DFT results

According to r2SCAN, NdPt₂Ge₂ in P4/nmm has a volume-specific absorption cross-section σ_abs/V of a small sphere in H₂O (400–700 nm) of 20 μm²/μm³ and a volume-specific absorption cross-section σ_abs/V of a small sphere in H₂O (700–1350 nm) of 6.3 μm²/μm³.
At the r2SCAN level, TaV₂N in C2/m shows a reflectivity (450 nm) of 54 %, a reflectivity (550 nm) of 56 %, a reflectivity (633 nm) of 56 % and a reflectivity (650 nm) of 56 %.
According to r2SCAN, Zr5CoSb3 in P63/mcm has a modulus of the Co atomic spin moment with SO coupling of 1.35 μB.
At the r2SCAN level, Ba₂Au₄ZnSn₃ in P4̄m2 shows an absolute value of the nuclear quadrupole coupling constant of zinc of 12.4 MHz and a highest nuclear quadrupole resonance frequency of zinc of 3.73 MHz.
At the r2SCAN level, KFeCrS₃ in P2₁/m shows a main component Vzz of the EFG tensor at K of -1.57 ×10²¹ V/m², a K quadrupolar asymmetry parameter ηQ of 0.52, an absolute value of the nuclear quadrupole coupling constant of potassium of 2.28 MHz, a highest nuclear quadrupole resonance frequency of potassium of 1.19 MHz, a main component Vzz of the EFG tensor at Fe of -3.02 ×10²¹ V/m² and a Fe quadrupolar asymmetry parameter ηQ of 0.12.
According to r2SCAN, Sr₃Au₄Zn₂ in C2/m has an E_form of -0.69 eV/atom.
According to r²SCAN+rVV10, Nb₂PdSe₂S₄ in C2/m has an E_form of -0.91 eV/atom.
According to r²SCAN+rVV10, C₃H₈N₁₀O₄ in P1̄ has an energy above the ground-state hull of 493 meV per atom, an E_coh of 4.12 eV/atom and a theoretical density of 1.81 g/cc.